Calculated properties

compound & space group & theory & maximum zone-center phonon frequency without the nonanalytic correction [cm⁻¹] & strongest-peak-to-total Raman area ratio A_peak/A_total [%] \\
\hline
Zn4Ga2O7 & P63/mmc, no. 194 & r2SCAN & 670 & 34 \\